amorphous In-Ga-Zn oxide (In:Ga:Zn = 1:2:1), O atom (bonded to 3 Ga; 2.80 Å from the defect) at interstitial H (charge -1; as a hydroxyl; nearest metals Ga at 2.5 Å, Ga at 2.6 Å, Ga at 2.6 Å, In at 2.7 Å and Ga at 3.4 Å) / LAK on r2SCAN geometries (remark: such values missed their lab check; a learned potential made the glass; metals trap two of the electrons, and in HSE06 such forms are almost never as stable as charge +1; includes a lasting rearrangement of the glass) / electric quadrupole coupling constant C_Q of the O-17 nucleus 3.97 MHz
amorphous phase of In-Ga-Zn-O with 5:1:6 cation stoichiometry, O atom (bonded to 2 In and 1 Ga at 1.87 to 2.23 Å), defect-free, melt-quenched sample 4 / HSE06 on r2SCAN geometries (remark: such values missed their lab check; a learned potential made the glass) / electric quadrupole coupling constant C_Q of the O-17 nucleus 5.34 MHz